Simulation summary

With scalar-relativistic r²SCAN, we obtain for a pair of neutral Br and Ba atoms in vacuum (lowest electronic state located, positive if the negative end points away from Ba) a dipole moment at R = 0.7 Å of -0.09 D, a dipole moment at R = 0.8 Å of 0.77 D, a dipole moment at R = 0.9 Å of 1.47 D, a dipole moment at R = 1 Å of 1.70 D, a dipole moment at R = 1.1 Å of 1.34 D and a dipole moment at R = 1.2 Å of 0.94 D. Calculations on the reaction Ga-O + H2 → Ga-H + H-O of one molecule with one Ga-O bond in a-InGaZnO4 (at one 2.13 Å bond picked for a low transition state, with the attacked Ga bonded to 5 O, and the leaving O to 2 Zn, 1 In and 1 Ga at angles of 93°, 121° and 129° to the bond) with r²SCAN+rVV10 (remark: a learned potential made the glass) yield a ΔZPE of the pre-reaction complex (vs. free molecule + bare glass) of 0.16 eV. Calculations on the reaction [C2H5O]* + Ru(dmbd)(CO)3 → [C2H5O]Ru(dmbd)(CO)2* + CO (Ru(dmbd)(CO)3 = tricarbonyl(2,3-dimethylbutadiene)ruthenium) at a full inhibitor layer of ethanol (bound by EtOH → C2H5O* + ½ H2; 6.7 per nm²), less one molecule per cell, on bare TiN(100) (1.78 nm² cell, gas at 10 Pa) with transition-state theory on optB88-vdW//r²SCAN+rVV10 (remark: not checked against measurements; a higher saddle may lie on the way; an unconfirmed saddle; its electronic state is in doubt; with estimated vibrations) yield a log10 of the site-normalised net rate (s⁻¹) at 150 °C, parallel reactions not considered of -26.1, a log10 of the site-normalised net rate (s⁻¹) at 250 °C, parallel reactions not considered of -21.7 and a log10 of the site-normalised net rate (s⁻¹) at 350 °C, parallel reactions not considered of -18.8. Calculations on antipolar orthorhombic (Pbca) HfO2 doped with 18.8 cat.% Y, charge-compensated by oxygen vacancies on 4.69% of the O sites (stress-free, Hf26Y6O61 SQS supercell, one configuration) with r²SCAN+rVV10 (remark: a more distorted form of the stress-free antipolar phase is lower) yield a cell volume normalised by the number of cation sites of 34.02 Å^3. With DFT-LDA, we obtain for wurtzite Al0.75Sc0.25N with Zr on 12.5% of the cation sites and compensating vacancies on 4.17% of the cation sites (stress-free, one quasi-random Al28Sc12Zr6N48 cell) (remark: the same calculation in r2SCAN+rVV10 missed its lab check) an ion-clamped dielectric constant perpendicular to c of 5.76 and an ε∞ parallel to c of 6.10. With r²SCAN+rVV10, we obtain for lone Nb atom on a substrate-free pristine GaS single layer (at its adsorption site) a net Bader charge of Nb of 0.64 e, a m_Hirshfeld(Nb) of 3.71 μB, a total spin moment of the cell of 5 μB and a shortest Nb-S distance of 2.49 Å. Calculations on *AlH(CH3)F → *Al(CH3)F + *H on the Al/Ir-terminated IrAl(110) facet with harmonic transition-state theory on r²SCAN+rVV10//rev-vdW-DF2 (remark: the same calculation in rev-vdW-DF2 missed its lab check on barriers; a bond is so stretched that an adsorbate may be little more than its pieces; no saddle was found on the path) yield a log10(kf/s⁻¹) at 200 °C of 11.2, a log10(kf/s⁻¹) at 300 °C of 11.7 and a log10(kf/s⁻¹) at 400 °C of 12.0. With transition-state theory on rev-vdW-DF2//r²SCAN+rVV10, we obtain for the reaction BuSH → SBu* + H* (by S-H scission, opening one of the surface's Si-O bonds; BuSH = butanethiol) on (101) face of α-cristobalite (SiO2) bearing 4.9 chlorine atoms per square nanometer (at a gas pressure of 10 Pa, in a 1.63 nm² simulation cell) (remark: this method missed its lab check on sticking probabilities; a lower path may exist; with estimated vibrations) a log10 of the first-order rate constant for reaction of the adsorbed species, in s⁻¹, at 250 °C of -7.3. With harmonic transition-state theory on optB88-vdW//rev-vdW-DF2, we obtain for the reaction AlH3I* + Cu* → AlH2I* + CuH* on Cu(111) (remark: the same calculation in rev-vdW-DF2 missed its lab check on barriers) a log10(k_rev/s⁻¹) at 300 °C, per site at unit coverages of 11.8. With r²SCAN+rVV10//rev-vdW-DF2, we obtain for H elimination from cyclo[CH2CHCHCHCHCH]* to give C6H6* and H* on the (110) facet of Mo (remark: not checked against measurements) a ΔE_rxn (species adsorbed separately) of -0.87 eV. Calculations on the gas-phase dissociative ionization e⁻ + Al(GeH3)Cl2 → AlCl2⁺ + GeH3 + 2 e⁻ with CCSD(T)//ωB97X-D3(BJ) (remark: not checked against measurements) yield a minimum energy thermochemically required for the reaction at 0 K of 10.81 eV. With rev-vdW-DF2, we obtain for a parallel bilayer of HfSe2 on GaSe midway between AbbA BcA and AbbA CaB stacking (stacking sequence read from the bottom up, capital letters denote anions, lattice-matched by strain) (remark: not checked against measurements) an electrostatic potential offset between vacuum plateaus (top minus bottom) of -33.7 mV. Calculations on thermal ALD of NiSi on Ni/Si-terminated NiSi(111) from NiCl2, then SiH4, then H2 (doses: 10 Pa for 2 s then 100 Pa for 10 s then 100 Pa for 10 s, with 5 s purges) with a mean-field microkinetic model on r²SCAN+rVV10//rev-vdW-DF2 (worse than guessing on published processes) (remark: this model missed its lab check; growth from the precursor alone may be false; some by-products' volatility is assumed; self-limited growth, off the film's composition) yield a net areal density of Ni atoms added per cycle at 200 °C of 2.2 atoms/nm² and a net areal density of Si atoms added per cycle at 200 °C of 1.1 atoms/nm². Calculations on the gas-phase dissociative electron attachment e⁻ + Al(CH2SiMe3)Cl2 → AlCl2⁻ + CH2SiMe3 with B2GP-PLYP-D3(BJ)//ωB97X-D3(BJ) (remark: not checked against measurements) yield a minimum energy thermochemically required for the reaction at 0 K of 1.37 eV. With HSE06 on r²SCAN geometries, we obtain for SiC (polytype 4H, P63mc) with 7.6×10²⁰ cm⁻³ of N impurities at 1.56% occupancy of the C sublattice (ordered neutral k-site dopants, 4 Si neighbors, undoped-host lattice (r2SCAN), site sym. 3m, w/o SOC) (remark: not checked against measurements; another form is close in energy, and other methods may prefer it) an EF − EC (undoped host with the same number of electrons in jellium) of 0.291 eV. Calculations on a single Mo adatom on Ta(110) with Cr in a quarter of its top layer with GGA-PBEsol (remark: the added element's arrangement is assumed) yield a shortest distance to an Cr atom at the most stable adsorption site of 2.14 Å, a height h at the preferred adsorption site, above the top atom of the clean surface of 1.50 Å, a Bader charge at the preferred adsorption site of -0.40 e and an adatom local spin magnetic moment, magnitude, by Hirshfeld analysis at the energetically most favorable site of 0.02 μB. Calculations on a Zn atom (neighbours O at 1.98, 1.98, 2.06 and 2.15 Å; nearest metal Ga at 2.82 Å; 2.01 Å from the defect) at an O vacancy (charge +1; the missing O was bonded to 2 Ga and 1 Zn; nearest metals Ga at 1.6 Å, Zn at 2.0 Å, Ga at 2.5 Å, Zn at 2.9 Å and Ga at 3.1 Å) in amorphous Ga-Zn oxide (Ga:Zn = 2:1) with HSE06 on r²SCAN geometries (remark: not checked against measurements; a learned potential made the glass; the isotropic part lacks core polarization; this form is never the stable one in HSE06) yield an isotropic HFCC of ⁶⁷Zn of 43.2 MHz, a principal value of A(⁶⁷Zn) with the smallest magnitude of 38.7 MHz, a ⁶⁷Zn hyperfine tensor eigenvalue of second-largest magnitude of 41.4 MHz and a principal ⁶⁷Zn HFCC (largest in magnitude) of 49.5 MHz. With DFT-LDA, we obtain for Ca-substituted wurtzite ZnO (8.33% cation-site substitution) ((0001) epitaxial film, 0% biaxial strain, alloy modeled by one Zn44Ca4O48 SQS) (remark: not checked against measurements) a lattice parameter a of 3.231 Å and a c-axis lattice constant of 5.165 Å. Calculations on In–N bond cleavage in [In(OH)3–NH2]⁻ (a cluster model of InN in alkaline solution) by aqueous OH⁻ (reactants plus 3 explicit H2O, etchant conc. 1 M, hydrolysis route) with r²SCAN-D4/SMD//B3LYP-D4 (remark: this method missed its lab check; continuum solvation is poor at so high a charge; the metal has fewer neighbors than in many solids, so may react far more easily than its film; the metal may hold too few waters; ωB97M-V's barriers on metals are below measured ones) yield a Gibbs energy of activation at 25 °C taken as the largest increase from the reactants or any preceding minimum of 23.1 kJ/mol and a log10 of the Eyring rate constant per bond (s⁻¹) at 25 °C and 1 M etchant of 8.7. Calculations on the W(CO)3(OH2) + CO dissociation channel of the isolated W(CO)4(OH2) molecule with PBE0-D3(BJ)//ωB97X-D3(BJ) (remark: not checked against measurements) yield a BDE(0 K) of 2.00 eV. Calculations on O-vacancy defect in a-In-Ga-Zn-O of metal composition In:Ga:Zn = 5:1:6 (atomic) (Fermi energy at EC, chemical potential set by ½O2) with HSE06 (relaxed in HSE06) (remark: a learned potential made the glass; not checked against measurements) yield a sample-to-sample standard deviation of the lowest-energy-site formation energy, charge state +2 of 0.35 eV and a sample-to-sample standard deviation of the lowest-energy-site formation energy, charge state 0 of 0.20 eV. With r²SCAN + Boltzmann transport, we obtain for Ni4YB (space group P6/mmm) (remark: this method missed its lab check) an electron mean free path λ along a at 295 K, from the ρλ product and the phonon-limited resistivity of 8.65 nm, an EMFP at 295 K, ∥ c (ρλ product / phonon-limited resistivity) of 9.42 nm, an a-axis electron mean free path at 295 K (current-weighted average) of 9.93 nm and a current-weighted electron mean free path along the c axis at 295 K of 10.1 nm. With r²SCAN+rVV10, we obtain for atomic Fe on single-layer graphene (isolated adatom) (remark: this method missed its lab check on metal adatoms; functionals disagree on its spin) an Ead, free-atom reference (negative for exothermic adsorption) of -0.648 eV. Calculations on a surface W atom (bonded to 10 W, and to 3 C of the adsorbate; 0.1 Å above the adsorbate-free surface's top heavy atom) beside intact adsorbed pyridine on adsorbate-free W (110) facet (surface coverage 0.88 nm⁻²) with r²SCAN on r²SCAN+rVV10 geometries yield a Q_Bader of W (ground state) of 0.32 e and a net Bader charge of the core-ionized tungsten atom, core-hole charge included of -0.28 e. Calculations on the reaction Ir(acac)(CO)2* → Ir(CH3C(O)CC(CH3)O)(CO)2* + H* on Ir(111) precovered with 7.4 Si per nm² (1.61 nm² cell, acac: acetylacetonate) with optB88-vdW//rev-vdW-DF2 (remark: the same calculation in rev-vdW-DF2 missed its lab check on clean surfaces' barriers) yield an intrinsic activation energy of the surface step, from the adsorbed reactant of 1.30 eV, a TS energy vs. gas-phase reactant of -0.74 eV and a coverage-induced shift of the transition-state energy from its clean-surface value, both relative to the gas phase of 1.04 eV. With DFT-LDA, we obtain for a 3-layer stack of α-In2Se3 (fourfold side down) in AbBcA BcCaB CaAbC stacking (bottom-up stacking notation, uppercase anions) (remark: not checked against measurements; rough, as the gap is nearly or fully closed) an electrostatic potential offset between vacuum plateaus (top minus bottom) of -2503.0 mV and a vertical 2D polarization (up is positive) of -22.162 pC/m. With GGA-PBEsol, we obtain for wurtzite AlN with Ti on 8.33% of the cation sites and C on 8.33% of the anion sites (stress-free, Al44Ti4C4N44 SQS supercell, one configuration, monodomain) (remark: not checked against measurements) a second-order elastic constant C11 of 357 GPa, a second-order elastic constant C12 of 141 GPa, a second-order elastic constant C13 of 117 GPa, a second-order elastic constant C33 of 302 GPa and a second-order elastic constant C44 of 107 GPa. Calculations on CH3C(O)2CHC(CH2)O* → CH3C(O)2CC(CH2)O* + H* on Rh(211) with optB88-vdW//rev-vdW-DF2 (remark: not checked against measurements) yield a ΔE_rxn (species adsorbed separately) of 0.06 eV. Calculations on the Si/Ti-terminated (131) surface of C54-type TiSi2 containing one F-on-Ti point defect 4.6 Å deep (cell edges a₀ < b₀ < c₀, F sits off the site in the optimized structure) with rev-vdW-DF2 (remark: a host atom moved far off its site) yield a Δz of F from the topmost clean-surface atoms (positive outward) of -4.47 Å, an off-centre displacement of the fluorine atom of 1.43 Å, a r(F–nearest Si) of 1.77 Å, a r(F–nearest Ti) of 2.11 Å, a net Bader charge of F of -0.90 e and a maximum relaxation distance of any host atom of 1.48 Å. Calculations on a neutral Sb atom on Si's site in clean Si(001) 2×1 (2.36 nm² surface cell) with r²SCAN+rVV10 (remark: this method missed its lab check) yield a segregation energy from the ninth to the sixth atomic layer, negative if favourable of -0.13 eV. Calculations on the aqueous equilibrium [Ce(H2O)8]³⁺ + NH3 ⇌ [Ce(NH3)(H2O)8]³⁺ with PBE0-D3(BJ)/SMD//B3LYP-D4 with 12 explicit outer waters (remark: the same calculation in ωB97M-V/SMD missed its lab check; the method's mean absolute error on like measurements is 2.2 log units) yield a log stability constant (log₁₀ K) at 25 °C of 1.6. Calculations on Y_Hf–V_O pair at the 180° (100) DW in polar o-phase Hf0.5Zr0.5O2 (Pca2_1) (tetragonal pattern of opposite sign on the two sides, aligned polar layers, cation types alternating layer by layer along c, two-site defect carrying charge +1 at (0, 0, 0) and (0.25, -0.25, 0.25) in the high-symmetry nonpolar cell, 3-coordinate O position, 1 defect per 51 Å² of DW) with r²SCAN on r²SCAN+rVV10 geometries (remark: not checked against measurements; the wall slides freely from some places; uncorrected for its images' field, which can attract the wall) yield a binding energy of the defect to the domain wall, positive for attraction of 1.319 eV.